Formula, Symmetry, Case, Method, Result
(110)-oriented ZnCoRuTa surface, #216, film 4.2 angstroms in thickness, r2SCAN+rVV10, WF 4.79 eV
Ti3SiO8, #8, "vanadium at the Ti position (5-fold site), on 1 of 9 sublattice sites", DFT (r2SCAN), cell spin magnetic moment 1 μ_B